| Crystal | Symmetry | System | Theory | Result |
|---|---|---|---|---|
| Ba5SrO6 | C2/m | - | HSE06 | V/N 20.5 Å3/atom |
| SrMnO3 | Pm-3m | - | r2SCAN+U | mean free path at which the normalized cumulative κ_ph reaches 0.5 at 300 K in r²SCAN+U BTE calculations 4.2 nm; r2SCAN+U BTE 4ph share of heat-carrying phonon scattering at T = 300 K 13.3 %; increase in κ_L for isotopically pure versus natural material at 300 K in r2SCAN+U 0.13 % |
| CuGa3As2Te2 | P-4m2 | - | Boltzmann equation in r2SCAN | r2SCAN BTE coherent share of κ_lat at 300 K 0.42 %; κ_L anisotropy (max/min) at 300 K from the r²SCAN phonon BTE 1.62; κ_lat along the lowest-conductivity axis (T = 300 K, BTE, r²SCAN) 9.42 W m-1 K-1; average frequency-normalised phonon linewidth at 300 K (Boltzmann transport, r2SCAN) 0.68 %; isotropic average of the lattice thermal conductivity tensor at 300 K (Boltzmann transport, r2SCAN meta-GGA) 13.34 W m-1 K-1 |
| Sc2Fe3Al | P63/mmc | - | phonons alone in PBEsol, with the spins held in order, at 300 K | phonon-limited electron mean free path at 300 K 2.8 nm; phonon-limited electrical resistivity at 300 K 119.07 uOhm cm |
| HfTiSi4 | Amm2 | - | r2SCAN | bulk modulus B 135 GPa |
| NaTlS2 | Pna21 | - | r2SCANh | V/N 28.1 Å3/atom |
| Li4CdIn3 | P-4m2 | start: PBEsol | G0W0@PBEsol | inelastic lifetime τ of 2 eV electrons from PBEsol-based G0W0 17.2 fs; electron IMFP at 2 eV from PBEsol-based G0W0 12.2 nm; G0W0/PBEsol hot-hole lifetime at 2 eV 7.2 fs; hole inelastic mean free path at 2 eV (G0W0 on top of PBEsol) 4.9 nm; electron IMFP at 5 eV from PBEsol-based G0W0 2.1 nm |
| SrCa5O6 | C2/m | (10-1) surface | r2SCAN | γ_surf 0.74 J/m2 |
| V8Rh | R-3 | - | r2SCAN | V/N 13.2 Å3/atom |
| Cu2GaAlSe4 | I-4 | (101)-oriented surface | r2SCAN | γ_surf 0.45 J/m2 |
| Rh2UO6 | P42/mnm | - | Boltzmann equation in the hybrid HSE06 | off-diagonal fraction κ_OD/κ_L at 300 K from phonon Boltzmann transport at the HSE06 level 1.20 %; anisotropy factor κ_lat(max)/κ_lat(min) at T = 300 K from the BTE with the HSE06 hybrid functional 1.19; HSE06 Boltzmann-transport lattice thermal conductivity κ_l along the poorest-conducting direction at 300 K 28.89 W m-1 K-1; mean relative phonon linewidth at 300 K (BTE, HSE06) 0.61 %; Tr(κ_ph)/3 at 300 K at the HSE06 level 30.7 W m-1 K-1 |
| Ag2Te2S | C2/m | - | r2SCAN+rVV10 | net magnetic moment μ 0.00 Bohr magnetons per atom |
| Ho2C2Te | C2/m | - | r2SCAN | bulk modulus B 84 GPa |
| HgGeN2 | Pna21 | - | strained cells' levels (r2SCAN, without spin-orbit coupling) | deformation potential constant E_1 for electrons 5.2 eV |
| RbMnTe2 | I-4m2 | (114) surface | r2SCAN | work function 4.25 eV |
| Ta2Ni3Ga | P63/mmc | (0001)-oriented surface | r2SCAN | work function 4.28 eV |
| hexagonal BiPO4 | P3121 | - | BSE on r2SCAN | O K-edge linear dichroism 1.29 Mb; E_CBM − E_peak for the first O K-edge XANES peak (BSE) 0.7 eV |
| Na2Ge(OH)6 | P-3 | - | r2SCAN+rVV10 | shear modulus of elasticity 23 GPa; Young's modulus E 57 GPa |
| Li4Cr5Ti3O16 | Cm | - | r2SCAN+U | computed minimum direct band gap 0.24 eV |
| rock-salt PbPo | - | - | HSE06, on the structure from r2SCAN+rVV10, of the electrons alone, at long wavelengths | birefringence Δn calculated with HSE06 0.000; refractive index from the HSE06 hybrid functional 5.719 |
| La4N3F | Cmmm | - | r2SCAN | electrical resistivity of a square nanowire 8 nm wide at 300 K (r2SCAN, with any SOC correction) 42.8 uOhm cm; Drude relaxation time at 300 K (r2SCAN, with any spin-orbit correction) 8.1 fs; phonon contribution to the resistivity at 77 K from Ziman's formula with the r2SCAN functional and any spin-orbit coupling (SOC) correction 3.56 uOhm cm; r²SCAN intraband plasma frequency with spin-orbit coupling correction, if any 4.29 eV; (1/ρ)(dρ/dT) of the phonon-limited resistivity at 300 K in r2SCAN with any SOC correction 0.393 % per K; r2SCAN electrical resistivity anisotropy ratio (max/min, including any SOC correction) 1.32 |
| AlSbO3 | R-3 | - | DD-r2SCANH with spin-orbit coupling | difference between the lowest direct and fundamental band gaps (E_dir − E_g) in DD-r2SCANH 0.97 eV |
| Ba5Nb4O15 | P-3m1 | - | r2SCAN | formation enthalpy -3.21 eV/atom |
| ZnBe3Te4 | P-43m | carriers: holes | full matrix elements in PBEsol, on HSE06's bands | mobility of holes computed using the full matrix elements 290 cm2/V·s |